Simulation summary

Calculations on the O<sub>i</sub> defect in ferroelectric orthorhombic hafnium(IV) oxide (net spin moment: 0 μB for charge 0, 1 μB for charge -1) with DD-r2SCAN (remark: a lower electronic state was found; one charge is never the lowest (negative U); from an extrapolated curve; such values missed their lab check) yield a Franck–Condon relaxation energy in charge state -1 after a vertical transition from charge state 0 of 4.18 eV and a Huang–Rhys factor for lattice relaxation after the charge-state change 0 → -1, evaluated in charge state -1 of 110.